r²SCAN+rVV10 gives N2O adsorbed on bare MgO(100) (coverage 0.71 per nm², intact) an adsorbate charge state from Bader charge analysis (net charge, electron gain negative) of -0.05 e and an adsorption-induced change in vacuum level, ΔE_vac of -0.10 eV. transition-state theory on optB88-vdW//r²SCAN+rVV10 predicts that the reaction [C4H9S]* + MoOF4 → F* + [C4H9S]MoOF3* at a full inhibitor layer of butanethiol (bound by BuSH → C4H9S* + ½ H2; 5.9 per nm²), less one molecule per cell, on bare Mo(110) (1.54 nm² cell, gas at 10 Pa) (remark: not checked against measurements; a structure isn't fully relaxed; from a constrained structure, not a true saddle; its electronic state is in doubt; the adsorbed precursor is ionized, so this holds only at about one per cell; the top may be a constrained point on the way into the layer; with estimated vibrations) has an Arrhenius activation energy of the reaction from the adsorbed state at 400 °C of 0.09 eV and a log10 of the rate constant from the adsorbed state in s⁻¹ at 400 °C of 11.5. RPBE//rev-vdW-DF2 gives I2 adsorbed on Si-terminated tetragonal WSi2(112) (remark: the same calculation in rev-vdW-DF2 missed its lab check; some starts fell apart, so it may be short-lived) an E_ads (negative if bound) of -0.77 eV and a formation energy relative to HI(g) and H2(g) of -0.70 eV. r2SCAN meta-GGA gives Cu solute atom at the [001] symmetric tilt Σ5 (310) grain boundary in face-centred cubic Ir (Ir-site substitution at the loosest site, GB area per solute 0.94 nm²) (remark: this method missed its lab check) a solute binding energy relative to a substitutional site in bulk Ir, negative if bound of -0.23 eV.